Computed values

MS0 gives cubic Ba6MgPbO2 (Fm-3m) (+2% biaxial strain in the (001) plane) a density of states within about 0.2 eV of the Fermi level of 0.859 states/eV per atom.
DFT-PBEsol gives monoclinic AgCd2AlS4 (C2) an energy relative to the I-42m order of 6.172 meV/atom.
PET-OMat-S (machine-learned potential) gives orthorhombic Cu6GaSb (Pmm2) (remark: without LO-TO splitting) a highest zone-center phonon frequency of 221 cm⁻¹.
DFT (LDA) predicts that tetragonal Li8Ge (I4/mmm) has a density of states within about 0.2 eV of the Fermi level of 0.320 states/eV per atom.
vdW-DF3-opt1 gives monoclinic SrCd2Cl6 (C2/m) a theoretical band gap of 3.1 eV.
BEEF-vdW gives MoS2 (P63mc) a density of states within about 0.2 eV of the Fermi level of 0.492 states/eV per atom.
DFT-PBEsol gives triclinic Fe3As2O8 (P-1) a spin polarisation near the Fermi level of -98.13 % and a largest spin moment on one atom of 3.429 μB.
DFT (LDA) gives NbNi7 (P-6m2) (remark: doubtful: it includes the strain energy of another functional's geometry) a formation energy of -0.1 eV per atom.
DFT-PBEsol predicts that m-Nb12O29 (+1.6% biaxial strain in the (100) plane, other dimensions held) has a density of states within about 0.4 eV of the Fermi level of 0.178 states/eV per atom, an energy relative to the unstrained cell of 8.733 meV/atom and a mean in-plane stress, positive in tension of 5.994 GPa.
DFT (LDA) predicts that triclinic PdPtSe2O6 (P-1) (-2% uniaxial strain along [001]) has a hole mass (harmonic mean over directions) of 2.133 m_e.
DFT-r2SCAN predicts that rhombohedral La2FeHgO6 (R-3) has a volume of 14 Å³ per atom.
PET-OMAD-S (machine-learned potential) gives orthorhombic ordered Sn0.5Ge0.5Se (Pmmm) an energy relative to the C2/m order of 17.66 meV/atom.
MACE-MPA-0 (machine-learned potential) predicts that Ta5VAu2 (P-4m2) has a bulk modulus of 198 GPa.
DFT-HSE06 gives Pb2MgSbBi (Cmc21) a lattice constant a of 4.780 Å, a lattice constant b of 17.67 Å, a lattice constant c of 7.570 Å, a density of 7.993 g/cm³ and a mean distance to the nearest neighbour of 3.029 Å.
DFT-HSE06 gives Co2PtNi2Al5 (P4mm) (remark: doubtful: it includes the strain energy of another functional's geometry) a formation energy of -0.7 eV per atom.
DFT-PBEsol predicts that trigonal MgCd2Zn3S6 (P3m1) (P3m1 order with 14% unlike pairs) has a volume of 22 Å³ per atom.
PET-OMAD-S+D3(BJ) (machine-learned potential) predicts that In7N2PAs4 (Imm2) (at 4.5 GPa) has a volume of 22 Å³ per atom.
DFT-r2SCAN gives rhombohedral Ta (R-3m) a density of 16.17 g/cm³, a mean distance to the nearest neighbour of 2.906 Å, a lattice constant a of 2.906 Å, a lattice constant c of 22.87 Å and a mean distance from the Ta site to its 12 nearest neighbours of 2.975 Å. Measurements on Ta (Im-3m) find a density of 16.6 g/cm³ (bulk).
DFT-r2SCAN gives hexagonal Pd5AuSn3 (P63/mcm) (at 7.5 GPa) a change in volume of -4.422 %.
rVV10 gives tetragonal MnCoLi2 (P4/mmm) a formation energy of 0.3 eV per atom.
HSEsol gives cubic K3SeO4F (P-43m) (on the lattice of K3TeO4F) (remark: doubtful) a hole mass (harmonic mean over directions) of 6.052 m_e.
DFT-r2SCAN predicts that monoclinic MgAg2SnTe3Se (Cm) (Cm order with 50% unlike pairs) has a volume of 32 Å³ per atom.
HSE06+D3 gives triclinic C7H3ClN2O2 (P-1) (+2.25% biaxial strain in the (001) plane, other dimensions held) a mean distance to the nearest neighbour of 1.222 Å, a shortest distance from H to its first shell of neighbours of 1.081 Å and a longest distance from H to its first shell of neighbours of 1.084 Å.
DFT-r2SCAN gives LuVAsO (Pmma) a net magnetic moment of 0.0 μB per atom.
MGGAC gives hexagonal Cu4AlGaO7 (P63/mmc) a theoretical band gap of 0.0 eV.
HSE12s predicts that tetragonal Hf4WN4 (I4/m) has a theoretical band gap of 0.0 eV.
GLLB-SC predicts that hexagonal InS (P63/mmc) has a mean electron effective mass of 0.21 electron masses. In experiments on InS (orthorhombic, Pnnm), the electron mass is 0.4 m_e.
MS-B86bl predicts that VPd2Au (Cmcm) (remark: not the ground state) has a net magnetic moment of 0.5 μB per atom.
DFT-r2SCAN gives rhombohedral B5P2BiSb2 (R3m) a volume of 16 Å³ per atom.
MACE-MPA-0 (machine-learned potential) gives Hf2ZnAl (P4/mmm) a lowest optical phonon at the zone centre (negative if imaginary) of 83.48 cm⁻¹.
MACE-MPA-0 (machine-learned potential) predicts that tetragonal ordered Ti0.8Zr0.2Fe (P4/mmm) has an elastic constant C44 of 59.81 GPa, a Poisson's ratio (Hill average) of 0.304, a longitudinal speed of sound in a polycrystal of 6.321 km/s, a transverse speed of sound in a polycrystal of 3.356 km/s and an elastic Debye temperature of 468.8 K.
HSE06+D3 predicts that monoclinic C4H10F4PbS2 (P21/c) (remark: doubtful) has a hole mass (harmonic mean over directions) of 8.212 m_e.